Calculated properties

HfFePd6 [P4/mmm], -2.4% biaxial strain in the (001) plane
functional: HSE12s
net magnetic moment μ: 0.6 Bohr magnetons per atom

monoclinic Ca₂IrAlO₆ [C2/m], lattice parameters set to Ca₂IrGaO₆ values
functional: PBEsol
net magnetic moment μ: 0.1 Bohr magnetons per atom

full-Heusler ZrCo2Ga [Fm-3m], -1% biaxial strain in the (001) plane
functional: r2SCAN
net magnetic moment μ: 0.3 Bohr magnetons per atom

rhombohedral La₂NiAlO₆ [R3̄], in the ferromagnetic phase
functional: r2SCAN
net magnetic moment μ: 0.1 Bohr magnetons per atom